Computed values

Formula & System & Theory & R(Sn-Sn) in the transition-state geometry, new bond [angstrom] & d(Sn–H) at the TS (bond formed) [angstrom] & Transition-state interatomic distance of the Sn–H bond broken in the reaction [angstrom] & Lower bound on the TS imaginary frequency [cm⁻¹] \\
\hline
H-terminated Ge(001)-(2×1) & reaction SnCl2(g) + H* → SnHCl2* (insertion in a surface bond) at a surface Sn atom next to Ge, periodic surface cell, 2.56 nm² & r2SCAN+rVV10 & 2.92 & 1.89 & 2.22 & 165 \\